Simulation summary

Within r²SCAN ΔSCF on r²SCAN+rVV10 geometries, a surface Hf atom (bonded to 6 O, and to C of the adsorbate; 1.6 Å below the adsorbate-free surface's top heavy atom) beside intact adsorbed pyrrole on surface-hydroxylated m-HfO2(-111) (2.3 OH_t and 2.3 OH_br per nm²) (coverage = 0.76/nm2) (remark: its lab check passed, but had no case like this; less sure for a transition metal in a compound) is found to have a Hf 4f7/2 chemical shift referenced to the substrate's own Hf 4f7/2 line of 0.17 eV, an initial-state component of the Hf 4f7/2 binding energy shift with respect to the substrate line of 0.19 eV and a final-state contribution to the Hf 4f7/2 core-level shift relative to the substrate peak of -0.02 eV.